First-principles data

Q: What does DFT-r2SCAN give for tetragonal intermetallic Nb2Pt9Cu in No. 123?
A: The λ_dip (reflectance) is 480 nm and the reflectance at the local minimum of the reflection spectrum is 60 %.

Q: What does DFT-r2SCAN give for full-Heusler MgPd2Sb?
A: The λ_dip (reflectance) is 720 nm and the reflectance at the local minimum of the reflection spectrum is 30 %.

Q: What does DFT-r2SCAN give for orthorhombic intermetallic BaCaPd2Al4 in No. 38?
A: The λ_dip (reflectance) is 400 nm and the reflectance at the local minimum of the reflection spectrum is 42 %.

Q: What does DFT-r2SCAN give for Y5Co2B6 in R-3m?
A: The λ_dip (reflectance) is 720 nm and the reflectance at the local minimum of the reflection spectrum is 44 %.

Q: What does DFT-r2SCAN give for orthorhombic intermetallic NbWPd6 in No. 25?
A: The λ_dip (reflectance) is 620 nm and the reflectance at the local minimum of the reflection spectrum is 57 %.

Q: What does DFT-r2SCAN give for SrNiRhAs2 in P4/nmm?
A: The λ_dip (reflectance) is 440 nm and the reflectance at the local minimum of the reflection spectrum is 33 %.

Q: What does DFT-r2SCAN give for hexagonal YbB2 (ytterbium boride) in No. 191?
A: The λ_dip (reflectance) is 580 nm and the reflectance at the local minimum of the reflection spectrum is 40 %.

Q: What does DFT-r2SCAN give for rhombohedral intermetallic La2PdAl in No. 160?
A: The λ_dip (reflectance) is 520 nm and the reflectance at the local minimum of the reflection spectrum is 53 %.

Q: What does r²SCAN+rVV10 give for monoclinic Ba3Pt2Sb4 (barium platinum antimonide) in No. 12?
A: The λ_dip (reflectance) is 530 nm and the reflectance at the local minimum of the reflection spectrum is 40 %.

Task: estimate the DFT-r2SCAN result for tetragonal intermetallic Zr3Rh2Cu in No. 123.
Answer: λ_dip (reflectance) 440 nm and reflectance at the local minimum of the reflection spectrum 30 %

Task: estimate the DFT-r2SCAN result for ScMgZrZn in F-43m.
Answer: λ_dip (reflectance) 560 nm and reflectance at the local minimum of the reflection spectrum 48 %

Q: What does DFT-r2SCAN give for InZrS2 in R3m?
A: The λ_dip (reflectance) is 630 nm and the reflectance at the local minimum of the reflection spectrum is 15 %.

Task: estimate the DFT-r2SCAN result for tetragonal ScHf2Si2 (scandium hafnium silicide) in No. 127.
Answer: λ_dip (reflectance) 660 nm and reflectance at the local minimum of the reflection spectrum 47 %

Q: What does DFT-r2SCAN give for tetragonal intermetallic ZrIr4Zn2Ga in No. 123?
A: The λ_dip (reflectance) is 630 nm and the reflectance at the local minimum of the reflection spectrum is 45 %.

Task: estimate the DFT-r2SCAN result for B2 TbMg.
Answer: λ_dip (reflectance) 490 nm and reflectance at the local minimum of the reflection spectrum 52 %

Task: estimate the DFT-r2SCAN result for tetragonal NiPdAs (nickel palladium arsenide) in No. 129.
Answer: λ_dip (reflectance) 720 nm and reflectance at the local minimum of the reflection spectrum 45 %

Task: estimate the DFT-r2SCAN result for tetragonal La2ZrIrP2O2 in No. 115.
Answer: λ_dip (reflectance) 580 nm and reflectance at the local minimum of the reflection spectrum 24 %

Task: estimate the DFT-r2SCAN result for tetragonal YNiP2 (yttrium nickel phosphide) in No. 119.
Answer: λ_dip (reflectance) 720 nm and reflectance at the local minimum of the reflection spectrum 41 %

Task: estimate the DFT-r2SCAN result for cubic MgTi3N (magnesium titanium nitride) in No. 221.
Answer: λ_dip (reflectance) 450 nm and reflectance at the local minimum of the reflection spectrum 44 %

Task: estimate the r²SCAN+rVV10 result for Pd5InSe2 in I4/mmm.
Answer: λ_dip (reflectance) 480 nm and reflectance at the local minimum of the reflection spectrum 55 %

Task: estimate the DFT-r2SCAN result for cubic intermetallic CeOs2 in No. 227.
Answer: λ_dip (reflectance) 580 nm and reflectance at the local minimum of the reflection spectrum 56 %

Task: estimate the DFT-r2SCAN result for hexagonal intermetallic Y3Mg3Cu2Au in No. 189.
Answer: λ_dip (reflectance) 420 nm and reflectance at the local minimum of the reflection spectrum 49 %

Task: estimate the DFT-r2SCAN result for tetragonal Ba2ZnAl4Si3 (barium zinc aluminum silicide) in No. 115.
Answer: λ_dip (reflectance) 440 nm and reflectance at the local minimum of the reflection spectrum 53 %

Q: What does DFT-r2SCAN give for tetragonal intermetallic CePd6Bi in No. 123?
A: The λ_dip (reflectance) is 700 nm and the reflectance at the local minimum of the reflection spectrum is 49 %.

Task: estimate the DFT-r2SCAN result for NbMn2Ni9 in P4/mmm.
Answer: λ_dip (reflectance) 650 nm and reflectance at the local minimum of the reflection spectrum 59 %

Task: estimate the DFT-r2SCAN result for tetragonal SrNi2SnSb (strontium nickel tin antimonide) in No. 129.
Answer: λ_dip (reflectance) 430 nm and reflectance at the local minimum of the reflection spectrum 28 %

Q: What does DFT-r2SCAN give for tetragonal intermetallic La2PtGa8 in No. 123?
A: The λ_dip (reflectance) is 670 nm and the reflectance at the local minimum of the reflection spectrum is 63 %.

Task: estimate the DFT-r2SCAN result for tetragonal Co2NiCuN (cobalt nickel copper nitride) in No. 123.
Answer: λ_dip (reflectance) 420 nm and reflectance at the local minimum of the reflection spectrum 37 %

Task: estimate the DFT-r2SCAN result for monoclinic Y4AsPSe2 in No. 10.
Answer: λ_dip (reflectance) 660 nm and reflectance at the local minimum of the reflection spectrum 7 %

Q: What does r²SCAN+rVV10 give for tetragonal AgSn2GeAs4 in No. 121?
A: The λ_dip (reflectance) is 440 nm and the reflectance at the local minimum of the reflection spectrum is 37 %.

Q: What does r²SCAN+rVV10 give for monoclinic K2ZrSnTe4 (potassium zirconium tin telluride) in No. 10?
A: The λ_dip (reflectance) is 520 nm and the reflectance at the local minimum of the reflection spectrum is 25 %.

Q: What does r²SCAN+rVV10 give for tetragonal Ca2Mn2Si2C in No. 139?
A: The λ_dip (reflectance) is 410 nm and the reflectance at the local minimum of the reflection spectrum is 42 %.